Computed values

Task: estimate the r2SCAN+rVV10 result for cubic La3LiSnTe3 (Pm-3m).
Answer: shear elastic modulus 27 GPa and elastic modulus 69 GPa

Task: estimate the r2SCAN+rVV10 result for the (1 0 -1) surface of monoclinic Cs2NdS4Sc (P2/c).
Answer: E_surf 0.43 J/m2

Q: What does r²SCAN give for orthorhombic Cu4La3Sn4 (Immm)?
A: The V/N is 22.9 Å3/atom.

Task: estimate the r2SCAN+rVV10 result for rhombohedral I8La6Pd (R-3).
Answer: V/N 38.1 Å3/atom

Q: What does r2SCAN+U give for tetragonal GeO4V (I41md)?
A: The shear elastic modulus is 142 GPa and the elastic modulus is 360 GPa.

Task: estimate the r2SCAN+rVV10 result for tetragonal La2SrTe4 (I-42d).
Answer: ρ 6.29 g cm⁻³, energy above the convex hull of competing phases -1 meV atom⁻¹ and energy of cohesion 4.85 eV/atom

Task: estimate the r²SCAN result for triclinic CsSiTe2 (P1).
Answer: V/N 49.9 Å3/atom

Q: What does r²SCAN give for cubic F6SiTl2 (Fm-3m)?
A: The bulk elastic modulus is 26 GPa.

Q: What does HSE give for MgGa2S4 (Pnma)?
A: The calculated smallest direct gap is 2.93 eV.

Task: estimate the RPA, on RPBE's structures result for the (0001) surface of rhombohedral Ge3Ni2Zn (R-3m) (sites: 2).
Answer: CO adsorption energy E_ads calculated within the random-phase approximation (RPA) -0.18 eV

Q: What does r2SCAN+U give for WSi2O6 (C2/c)?
A: The bulk elastic modulus is 107 GPa.

Task: estimate the r²SCAN result for trigonal I6Mg2Sr (P-31m).
Answer: E_form -1.43 eV/atom

Task: estimate the r²SCAN result for the (1 0 1) surface of monoclinic Ba2In2Pd3PtTl2 (Pm).
Answer: E_surf 0.73 J/m2

Task: estimate the RPBE result for the (0 0 1) surface of orthorhombic As4Ba4Sr (Cmce).
Answer: energy of nitrogen adsorption with the revised Perdew–Burke–Ernzerhof (RPBE) functional 0.92 eV

Q: What does r2SCAN+U give for double perovskite MnNiO6Sm2?
A: The ρ is 7.55 g cm⁻³ and the energy above the convex hull of competing phases is -49 meV atom⁻¹.

Task: estimate the r²SCAN result for orthorhombic LaLu2NO3 (Pnma).
Answer: calculated band gap E_g 2.10 eV

Task: estimate the HSE06 with spin-orbit coupling result for CaMgZnP2 (P2/m).
Answer: calculated band gap E_g 1.62 eV

Q: What does r²SCAN give for orthorhombic C2Fe4Zn (Pnma)?
A: The ρ is 7.40 g cm⁻³, the energy above the convex hull of competing phases is 235 meV atom⁻¹, the energy of cohesion is 4.82 eV/atom and the total density of states (TDOS) at E_F is 0.49 per eV per atom.

Task: estimate the r²SCAN result for tetragonal Al2Ba2In2O3Sc6Y2 (I4/mmm).
Answer: E_form -1.38 eV/atom

Q: What does r²SCAN give for monoclinic Ac7NdO8Te4 (P21/m)?
A: The shear elastic modulus is 34 GPa and the elastic modulus is 86 GPa.

Task: estimate the GGA-PBEsol result for tetragonal Mo4OsRuSi2 (P4mm).
Answer: V/N 14.2 Å3/atom

Task: estimate the r²SCAN result for tetragonal O4PtZn2 (P4122).
Answer: E_form -1.23 eV/atom

Q: What does r²SCAN give for Li4WO5 (P-1)?
A: The E_form is -2.39 eV/atom.

Q: What does HSE give for monoclinic Ac4ClO8PSi2 (P21/m)?
A: The calculated band gap E_g is 3.10 eV.